{"compound": "cubic Cu", "space_group": "Fm-3m, no. 225", "system": "Cl adatom on the (111) surface, Cl at the A-type step, bound to 2 step-edge Cu, unreconstructed vicinal (557) surface, terrace width 12.4 Å, one Cl per 7.6 Å of step length", "method": "RPBE on rescaled PBEsol geometries", "remark": "not checked against measurements", "relative energy ΔE with respect to the most favorable terrace site [eV]": -0.38}